Compound  Symmetry  Case  Method  Remark  Result
amorphous In-Ga oxide (In:Ga = 2:1)  -  O atom (bonded to 2 In and 1 Ga; 2.48 Å from the defect) at an O vacancy (charge +2; the missing O was bonded to 4 In; nearest metals In at 2.3 Å, In at 2.3 Å, In at 2.5 Å, In at 2.7 Å and Ga at 3.8 Å)  HSE06 on r2SCAN geometries  such values missed their lab check; a learned potential made the glass  quadrupole coupling C_Q of ¹⁷O 5.47 MHz
CHOH/Mo(321) with 1.8 acac nm⁻² preadsorbed  -  1.67 nm² cell, acac: acetylacetonate  rev-vdW-DF2  this method missed its lab check on clean surfaces; the layer has a lower arrangement that the search missed; the clean surface's cell may differ in width  change in adsorption energy from the clean surface (positive if weaker) 0.08 eV
rock-salt AlN co-doped with 4.17 at.% Li and 4.17 at.% Ta (cation basis)  -  stress-free, one quasi-random Al44Li2Ta2N48 cell  LDA  the same calculation in r2SCAN+rVV10 missed its lab check  energy relative to the wurtzite phase 136.0 meV per formula unit
alpha-Al2O3  -  complex formed by an Y atom occupying an Al lattice site and an O interstitial (Y_Al–O_i), charge -1, spin 1/2, about C1 symmetry, nucleus: O with 3 Al at 1.79 to 1.90 Å and 1 Y at 2.11 Å, 3.86 Å from the atom with the most spin  PBEsol on HSE06 geometries  this charge is never the stable one  isotropic ¹⁷O hyperfine coupling a -10.2 MHz; axial ¹⁷O hyperfine coupling b (A∥ = a + 2b) -7.27 MHz; quadrupole coupling eQVzz/h of ¹⁷O 2.99 MHz; net spin on the atom (in its Voronoi cell) 0.040 electrons
one S atom on free-standing monolayer h-BN with a Stone–Wales defect  -  the relaxed defect's two sides differ, and one is called the upper  RPBE-D3(0) on r2SCAN+rVV10 geometries  r2SCAN+rVV10 missed the one such barrier measured; bonds of the sheet break open; new bonds form within the sheet; leaves out a step that changes one of the sheet's bonds; the atom heals the defect; only between two bound sites, not for getting free; partly strain, at r2SCAN+rVV10's lattice constant  barrier to pass through the sheet from where it lands (from above) 2.30 eV; barrier to pass through the sheet from where it lands (from below) 2.30 eV
ordered Hf0.5Zr0.5O2  Pc  complex formed by a F atom occupying an O lattice site and a Ta atom occupying a Hf lattice site (F_O–Ta_Hf), polar orthorhombic phase, Hf and Zr in alternate (001) planes, charge -1, spin 1/2, on the O site with 2 Hf and 2 Zr at a mean 2.19 Å, about C1 symmetry, nucleus: O with 1 Ta at 2.09 Å, 2 Zr at 2.09 to 2.10 Å and 1 Hf at 2.48 Å, 2.09 Å from the atom with the most spin  PBEsol on HSE06 geometries  this charge is never the stable one  isotropic ¹⁷O hyperfine coupling a -0.17 MHz; axial ¹⁷O hyperfine coupling b (A∥ = a + 2b) -5.41 MHz; quadrupole coupling eQVzz/h of ¹⁷O -1.93 MHz; net spin on the atom (in its Voronoi cell) 0.058 electrons
TaP  I4_1md  free-standing 0.57 nm thick (001) film, 4 atomic layers, unlike faces with the top one Ta-terminated, with 9 O atoms/nm² adsorbed in an ordered layer on the top face, 300 K, current along the less conductive in-plane <100> axis  PBEsol on rescaled r2SCAN geometries  not checked against measurements  ballistic conductance per width 3.02 G₀/nm; ballistic conductance per cross-sectional area 0.413 ×10¹⁵ S/m²; ratio to the bulk's ballistic conductance per area 8.10; ratio to the bulk's conductivity (at the same constant relaxation time) 6.73
amorphous In-Ga-Zn oxide (In:Ga:Zn = 1:3:6)  -  Zn atom (neighbours O at 1.91, 1.93, 2.07 and 2.11 Å; nearest metal Zn at 2.88 Å; 6.22 Å from the defect) at an O vacancy holding one H (charge 0; as H on metal; the missing O was bonded to 1 In, 1 Ga and 2 Zn; nearest metals Ga at 1.9 Å, Zn at 2.0 Å, Zn at 2.3 Å, In at 2.8 Å and Ga at 3.6 Å)  r2SCAN  not checked against measurements; a learned potential made the glass; it may ionize in a larger cell; the isotropic part lacks core polarization; this form is never the stable one in HSE06  isotropic ⁶⁷Zn hyperfine coupling 29.6 MHz; principal ⁶⁷Zn hyperfine value (smallest in size) 27.6 MHz; principal ⁶⁷Zn hyperfine value (middle in size) 28.4 MHz; principal ⁶⁷Zn hyperfine value (largest in size) 32.6 MHz
NH2/NH-terminated β-Si3N4(0001) (6.0 NH2 nm⁻², 6.0 NH nm⁻²)  -  band of the antisymmetric C-H stretch of CH3 bonded to C (4 modes per cell) at the reacting site after the step Ru(dmbd)(CO)3 → Ru(dmbd)(CO)2* + CO (dmbd = 2,3-dimethylbutadiene), 1.5 nm² cell  rev-vdW-DF2  such values missed their lab check in r2SCAN+rVV10; the product may have lower forms  harmonic wavenumber (intensity-weighted mean) 3000 cm-1
the reaction CH3CH(CH3)NCCH3* → CH3CH(CH3)NCCH2* + H* on Ni/Si-terminated NiSi(010) (axes b < a < c)  -  -  rev-vdW-DF2  -  C-H distance in the transition state (breaking bond) 1.69 Å; magnitude of the transition state's imaginary frequency (rigid slab) 883 cm-1; net Bader charge on the adsorbate in the transition state -1.41 e; zero-point correction to the forward barrier -0.16 eV
the reaction HCOOH* → CHOH* + O* on Rh(211) precovered with 1.7 acac per nm²  -  1.78 nm² cell, acac: acetylacetonate  optB88-vdW//rev-vdW-DF2  not checked against measurements  reaction energy (each species adsorbed separately) -0.20 eV
wurtzite GaN with In on 16.7% of the cation sites  -  (0001) film at -3% biaxial strain, one quasi-random Ga40In8N48 cell, lowest unconstrained path found for polarization reversal in 48 formula units  r2SCAN+rVV10  not checked against measurements  switching barrier 135.7 meV per formula unit